PBE+U gives monoclinic CsV2F7 in C2/c a maximum local spin moment of 1.900 Bohr magnetons. r²SCAN+rVV10 predicts that cubic tantalum disilicide in Fm-3m has a density of states within about 0.2 eV of the Fermi energy of 0.623 states/eV per atom and an energy relative to the MoSi2-type phase of 874.8 meV atom⁻¹. r²SCAN predicts that cubic iridium monosilicide in Pm-3m has a density of states within about 0.2 eV of the Fermi energy of 1.063 states/eV per atom and a ⟨vF⟩ of 3.483 10⁵ m/s. rev-vdW-DF2 predicts that orthorhombic WMo2 in Fmmm (-2% biaxial strain in the (100) plane) has a V/N of 15.4 A^3/atom. PBE0@PBE gives a two-dimensional structure of Bi2InSbS6 (remark: doubtful) a VBM depth below vacuum of 6.81 eV. PBE gives PdSn4 in Ccce (-1.5% uniaxial strain along [001], other dimensions held) a calculated electronic band gap of 0.00 eV. PBE predicts that simple cubic arsenic has a crystal density of 6.108 g/cm3, a mean nearest-neighbour distance of 2.731 Å, a cell parameter a of 2.731 Å and a mean distance between the arsenic site and the 6 closest atoms of 2.731 Å. Measurements on As (trigonal, R-3m) find a density of 5.7 g/cm³ (298 K). PBEsol gives rhombohedral Hf3Ge3N8 in R3 a calculated minimum vertical band gap of 2.337 eV.